Computed values

We ran r2SCAN+SOC on a neutral missing Ge atom (V(Ge)) (3-fold site) in Ni2Zr3Ge4 (C2/m) (27-atom cell, from the pure elements) (remark: doubtful: it includes the strain energy of another functional's geometry) and found that its energy of formation is 2.63 eV. We ran OFR2 on a neutral Se vacancy (site 4 of 4) in In5Ga3Se4S4 (P1) (32-atom cell, from the pure elements) (remark: doubtful: it includes the strain energy of another functional's geometry) and found that its energy of formation is 2.14 eV.